First-principles data

compound	symmetry	system	method	result
TiNb2TaC4	P2/m	biaxially strained by +1.2% in the (100) plane	DFT-LDA	density of states within about 0.2 eV of the Fermi level 0.354 states/eV per atom
CdSnW2O8	P2	-	GGA-PBE	calculated smallest direct gap 1.762 eV